Task: estimate the r2SCAN+rVV10 result for an isolated slab with 8 metal-atom layers built from bulk P42/nmc HfO₂ in the (112) orientation (hkl for a 3.6 × 3.6 × 5.2 Å cell, ε_biax = -1.5%, bare) (remark: not checked against measurements; it may have no barrier to the lower form; only metastable).
Answer: layer-averaged bond length for cation layer 1 (layer 1 outermost, both faces averaged) 2.088 Å, layer-averaged bond length for cation layer 2 (layer 1 outermost, both faces averaged) 2.099 Å, layer-averaged bond length for cation layer 3 (layer 1 outermost, both faces averaged) 2.152 Å and layer-averaged bond length for cation layer 4 (layer 1 outermost, both faces averaged) 2.112 Å